Calculated properties

Crystal & Symmetry & Functional & Mean linear thermal expansion at 300 K in the full quasi-harmonic approximation by r2SCAN [10⁻⁶/K] \\
\hline
LiBa3Rh & P63/mmc & r²SCAN+rVV10, fully quasi-harmonic & 28.8 \\